{"compound": "In3GaTe4", "system": "isolated sheet", "method": "DFT-PBE", "mean distance to the nearest neighbour [Å]": 2.767, "height between the outermost atoms [Å]": 5.577, "lattice constant a [Å]": 4.315, "lattice constant b [Å]": 7.487, "mean distance from the Te site to its 3 nearest neighbours [Å]": 2.842}